DFT results

ωB97M(2)//PBE0-D3(BJ) gives the gas-phase reaction Si(OMe)3(OiPr) → Si(OH)(OMe)3 + propene (remark: not checked against measurements) an activation enthalpy at 298 K (one step) of 249.4 kJ/mol.
r2SCAN on r2SCAN+rVV10 geometries gives a C atom (bonded to 3 H and N; one of 4 alike) of intact adsorbed SiMe2(NMe2)2 on clean Co(0001) surface (coverage 1.19 per nm²) a Bader charge of C (ground state) of 0.29 e and a range of the initial-state C 1s shifts over the like atoms (highest less lowest) of 0.07 eV.
scalar-relativistic PBE0 gives an isolated Ar⁰–Ar⁰ atom pair (lowest electronic state found, head-on collision, by centre-of-mass energy) (remark: the same calculation in r2SCAN missed its lab check on noble gases' repulsion below 80 eV) a distance of closest approach (at 1 eV) of 2.429 Å, a distance of closest approach (at 3 eV) of 2.114 Å, a distance of closest approach (at 10 eV) of 1.742 Å, a distance of closest approach (at 30 eV) of 1.363 Å, a distance of closest approach (at 100 eV) of 0.986 Å and a distance of closest approach (at 300 eV) of 0.717 Å.
r2SCAN molecular dynamics predicts that the recoil ejection of H from the surface of Si(100)-(2×1), with one H on each dimer atom (kick along the outward normal to the H atom, which has 1 H-Si bond to the surface and is outermost, 1.18 nm² cell at 0 K, one trajectory after a recoil of 3.724 eV) has a force pulling the H back (at 2.13 fs) of 2.88 eV/Å, a force pulling the H back (at 4.9 fs) of 2.36 eV/Å, a force pulling the H back (at 9.02 fs) of 0.81 eV/Å and a force pulling the H back (at 14.83 fs) of 0.34 eV/Å.
r2SCAN gives w-Al0.83Sc0.17N:Gd with Gd at 2.08% of cation sites (stress-free, one quasi-random Al39Sc8GdN48 cell, uniform polarization reversal through the layered hexagonal structure) (remark: the same calculation in r2SCAN+rVV10 missed its lab check; real films switch at far lower fields) an intrinsic coercive field from the path's steepest slope (forward) of 22.3 MV/cm and an intrinsic coercive field from the path's steepest slope (backward) of 22.6 MV/cm.
r2SCAN predicts that an O atom (bonded to 1 In and 3 Zn; 2.73 Å from the defect) at an O vacancy holding two H (charge 0; as two H on metals; the missing O was bonded to 1 In and 3 Zn; nearest metals Zn at 2.0 Å, Zn at 2.1 Å, In at 2.4 Å, Zn at 2.6 Å and Zn at 2.6 Å) in a-InZnO (In:Zn = 1:5) (remark: not checked against measurements; a learned potential made the glass; with the core hole its sign may differ) has an initial-state O 1s binding-energy shift (relative to its element's mean in the defect-free film) of 0.12 eV and an initial-state O 1s binding-energy shift (relative to the same atom without the defect) of -0.12 eV.
r2SCAN-D4/SMD//B3LYP-D4 predicts that the rupture of the Si–N linkage upon HF2⁻ attack on Si(OH)3–NHSi(OH)3 (a molecular model of silicon nitride) in aqueous media (3 further explicit waters, etchant at 1 mol/L, associative path) (remark: this method missed its lab check; the change with temperature is unreliable; ωB97M-V's Si-N barriers are far below those from measured etch rates) has a log10 of the Eyring rate per bond in s⁻¹ (80 °C, 1 mol/L of etchant) of 6.3.
rev-vdW-DF2 gives O/CoSi2(111) (adatom, Si-terminated surface, preadsorbed SiCl at 5.4 nm⁻²) (1.12 nm² cell) a net Bader charge on the adsorbate of -1.34 e, a work function change on adsorption of 0.08 eV and a highest harmonic wavenumber of the adsorbate of 729 cm-1.
r2SCAN-D4//ωB97X-D3(BJ) gives the removal of SiH3 from gaseous Nb(SiH3)Cl4 to leave NbCl4 (remark: not checked against measurements) a bond dissociation energy at 0 K of 1.37 eV.
HSE06 gives O vacancy close to the GaN(1-100)/SiO2 interface (0.7 Å into the amorphous SiO2 from interface 2, at a site bonded to 1 Ga + 1 Si) (remark: one site in one model; not converged with the cell's size; this method missed its lab check) an effective correlation energy U (charge +1) of -0.82 eV.
optB88-vdW//rev-vdW-DF2 gives the reaction iPr-amd* → CH3CH(CH3)NC(CH3)NC(CH3)CH3* + H* on Ni-terminated δ-Ni2Si(100) (axes b < a < c) (iPr-amd: N,N'-diisopropylacetamidinate) (remark: not checked against measurements) a reaction energy (each species adsorbed separately) of 0.34 eV.
RPBE ΔSCF on r2SCAN+rVV10 geometries gives a surface Ti atom (bonded to 5 N, and to N of the adsorbate; 0.1 Å below the adsorbate-free surface's top heavy atom) beside intact adsorbed trimethyl(pyrrolidino)silane on bare TiN(100) (coverage 0.86 per nm²) (remark: its lab check passed, but had no case like this) a core-level Ti 2p3/2 binding-energy shift (relative to the substrate's own line) of 0.14 eV.
ωB97M-V//r2SCAN+rVV10 gives the reaction N-W(NtBu)2(NMe2)* + NH3 → N-W(NtBu)2(NH2)* + HNMe2 (co-reactant's ligand exchange; following N-H* + W(NtBu)2(NMe2)2 → N-W(NtBu)2(NMe2)* + HNMe2; the grafted W is bonded to one NH of the surface) on β-phase Si3N4(0001) with surface group densities of 6.0 nm⁻² (NH2) and 6.0 nm⁻² (NH) (1.50 nm² cell) (remark: not checked against measurements) an adsorption energy before reaction (negative if bound) of -0.27 eV, a reaction energy (from the separated reactants to the separated products) of 0.34 eV, a reaction energy (from the separated reactants to the separated products, at the best site found) of 0.24 eV, a reaction energy (from the separated reactants to the adsorbed products, before desorption) of -0.11 eV and a desorption energy of the gaseous product of 0.45 eV.
ωB97M-V/SMD//B3LYP-D4 predicts that the transition state in the aqueous oxidation of the Ge-H bond of GeH(GeH3)2-H (a cluster model of germanium) by H2O2 with HCl (3 further explicit waters, etchant at 1 mol/L, its parts already together, one-step oxidation; at this point: Ge-O forms, H-O forms, Ge-H breaks and O-O breaks) has a Ge-H Wiberg bond order (bond to the leaving group) of 0.71, an intrinsic atomic orbital charge on the central Ge of 0.20 e, an intrinsic atomic orbital charge on the leaving H of -0.01 e and a Ge-O Wiberg bond order (forming bond) of 0.10.
PBE0-D3(BJ)/SMD//B3LYP-D4 gives the aqueous oxidation of the Si-Si bond of SiH3-SiH3 (a cluster model of silicon) by H2O2 with F⁻ (3 further explicit waters, etchant at 1 mol/L, its parts already together, multistep oxidation) (remark: this method missed its lab check) a Gibbs energy barrier at 25 °C (largest rise from the reactants or any minimum reached first) of 90.2 kJ/mol and a log10 of the Eyring rate per bond in s⁻¹ (25 °C, 1 mol/L of preassociated etchant) of -3.0.
scalar-relativistic ωB97M-V predicts that a single gas-phase pair of neutral Ti and Sr atoms (lowest electronic state found, relative to the separate atoms) (remark: not checked against measurements) has an interaction energy (0.6 Å apart) of 838.1 eV, an interaction energy (0.7 Å apart) of 513.3 eV, an interaction energy (0.8 Å apart) of 320.3 eV, an interaction energy (0.9 Å apart) of 201.7 eV, an interaction energy (1 Å apart) of 131.0 eV and an interaction energy (1.1 Å apart) of 86.18 eV.